Calculated properties

ordered In0.5Ga0.5S (R3m, No. 160), nanosheet, 3L; PBE+D3(BJ) (remark: doubtful); valence band maximum below the vacuum level 5.46 eV
ordered Sn0.5Ge0.5Te (Cm, No. 8); PBEsol; cell volume per atom 28.4 Å^3/atom